LDA gives TaNbWMo(110) [P4mm, tetragonal] (thickness t = 6.8 Å) (remark: doubtful: it includes the strain energy of another functional's geometry) an E_surf of 3.22 J/m2.
GGA-PBEsol gives a (001)-oriented slab of KHgSe (approximately 7 Å thick, indexed in the ordered unit cell, with Rb on the outermost K sites) a mean nearest-neighbour distance of 2.941 angstrom, a thickness between the outermost atoms of 4.657 angstrom and a shortest interatomic distance between a substituted site and the remainder of the film of 3.298 angstrom.
optB86b-vdW predicts that a neutral B vacancy (site 1 of 2) in TiWB2 [Amm2] (28-atom cell, from the pure elements) (remark: doubtful: it includes the strain energy of another functional's geometry) has a defect formation enthalpy ΔH_f of 2.98 eV.
r2SCAN+rVV10 predicts that W substituting for Cr (site 1 of 2) in AgBiCr2O8 [I-4] (1 in 8) has a ΔE_sub of -1.94 eV.
rVV10 predicts that RuS [P4/nmm] has a volume per atom of 18.7 Å³/atom.
vdW-DF2 predicts that a free-standing 2D crystal of MoReS₃Te [Pm, monoclinic] (3L) (remark: doubtful: the cells may differ in a second way, such as a distortion that only some of them made, so their differences needn't come from the stated change) has an average DOS within approximately ±0.2 eV of the Fermi level of 0.635 states/eV per atom.
GGA-PBEsol predicts that Cs₃KHf₄Te₈ [R3m, rhombohedral] has a volume per atom of 32.0 Å³/atom.
r²SCAN gives Y₄Si₅Ge [C2/m, monoclinic] an average nearest-neighbor distance around Ge (CN = 8) of 2.894 angstrom and an average nearest-neighbor distance around Si (CN = 8) of 2.840 angstrom.
r²SCAN gives NiAu₂Sn₄(110) [C2/m, monoclinic] (thickness t = 7.7 Å) a mean nearest-neighbour distance of 2.570 angstrom, an extent of the slab's atomic coordinates along the surface normal of 5.250 angstrom and a minimum nearest-neighbour distance of 2.480 angstrom.
HSE gives KCaSbI₆(112̄0) [P312, trigonal] (thickness t = 15.7 Å) a calculated band gap of 3.02 eV.
SevenNet-l3i5 (machine-learned potential) predicts that a neutral Sc-on-Hf antisite in Sc4HfNi5 [P4/mmm] (40-atom cell, from the pure elements) has a defect formation enthalpy ΔH_f of -0.12 eV.
r2SCAN+rVV10 predicts that the (110) surface of BeH2 [I-42d] (11.1 Å film) has an electron affinity (EA) of 3.40 eV.
r2SCAN-L gives Al₄TeS₃ [Pm3̄m, cubic] an average DOS within approximately ±0.4 eV of the Fermi level of 0.338 states/eV per atom.
HSE gives Hg_Cd (next to 4 Se) in Cd₃Zn₂Se₂Te₃ [Cm, monoclinic] (1 out of 9) a calculated largest gap near E_F of 1.081 eV and a calculated energy gap between occupied and unoccupied states of 1.081 eV.
HSE predicts that NbPb₂ [Fddd, orthorhombic] has an average DOS within approximately ±0.4 eV of the Fermi level of 0.441 states/eV per atom.
r²SCAN predicts that Li substituting for Ga in Zr4GaSi [I422] (1 in 4) has a lattice parameter a of 6.647 angstrom, a unit-cell parameter c of 5.405 angstrom, a ⟨d_NN⟩ (dopant site, 10-fold coordination) of 2.843 angstrom and an atomic volume change ΔΩ/Ω_0 of 0.144 %.
r²SCAN gives ZrNb₂Fe₉ [R3̄m, rhombohedral] an average DOS within approximately ±0.4 eV of the Fermi level of 0.761 states/eV per atom, a spin polarization around the Fermi energy of -9.96 % and a max. atomic spin moment m_s of 2.364 μ_B.
PET-OMat-S (machine-learned potential) gives neutral Cu_Ag in CaAgCu₄ [F4̄3m, cubic] (24-atom simulation cell, with respect to the elemental phases) a defect formation enthalpy ΔH_f of 0.45 eV.
r2SCAN+SOC predicts that the (100) surface of CeRuAsO [P4/nmm] (4.1 Å film) has an average DOS within approximately ±0.2 eV of the Fermi level of 0.737 states/eV per atom, a max. atomic spin moment m_s of 0.605 μ_B and a largest single-atom μ_orb (magnitude) of 0.172 μ_B.
HSE12s gives RbBrF₂(112̄0) [R3̄m, rhombohedral] (thickness t = 4.6 Å) an electron affinity (EA) of 2.31 eV.
r²SCAN predicts that Ge substituting for Al in CaNbIr2Al [I-4m2] (1 in 5) has a ΔE_sub of 0.60 eV.
r²SCAN gives RhCo4Ga5 [P4/mmm] (remark: doubtful; without LO-TO splitting) an ω_max(Γ) of 260 cm-1.
TM predicts that RuIr₃(111) [Pm3̄m, cubic] (thickness t = 8.8 Å) (remark: doubtful: it includes the strain energy of another functional's geometry) has an E_surf of 3.01 J/m2.
GGA-PBEsol predicts that La₄SnSe₃ [I4/mmm, tetragonal] has an E_f of -1.72 eV per atom.